Simulation summary

formula, space group, case, method, EA [eV]
NaMgSO4F (100) surface, C2/c, "terminated by O over O and NaMgSF, from the bulk band edges", HSE06, 0.78
PdMgO3 (10-14) surface, R3c, "terminated by O over O and Pd, from the bulk band edges", r2SCAN, 7.15
beta-CuAgPO4 (102) surface, -, "terminated by AgO over a half layer of O, a half layer of O, P, Cu, PO and 2 O, from the bulk band edges", r2SCAN, 5.73
UCaBa2O6 (10-1) surface, P2_1/c, "terminated by O over O, from the bulk band edges", r2SCAN, 3.34